Calculated properties

Formula, Case, Theory, Isotropic ¹¹B hyperfine coupling a [MHz], Axial ¹¹B hyperfine coupling b (A∥ = a + 2b) [MHz], Quadrupole coupling eQVzz/h of ¹¹B [MHz], Net spin on the atom (in its Voronoi cell) [electrons]
diamond (C), "S at a substitutional site complexed with B at a substitutional site, charge 0, spin 1/2, about Cs symmetry, nucleus: B with 3 C at 1.55 to 1.56 Å and 1 S at 1.72 Å, part of the defect, 1.72 Å from the atom with the most spin", PBEsol on HSE06 geometries, -3.95, 0.84, 1.91, 0.009